DFT results

When SrMgFeH6 [F-43m] is calculated with DFT (r2SCAN), the theoretical Eg^dir is 2.118 eV. We ran HSE06@PBE on Be2YN2Cl [P-6m2] (+0.8% isotropic strain within the (0001) plane) and found that its theoretical Eg^dir is 3.066 eV. Experiment gives La2S3 (γ, Th3P4-defect structure, I-43d) an optical gap of 2.8 eV. We ran PBE+D4 on alpha-lanthanum sulfide and found that its theoretical Eg^dir is 0.874 eV. We ran DFT-PBEsol on Sc3Ga2AlN6 [Cm] and found that its theoretical Eg^dir is 2.373 eV.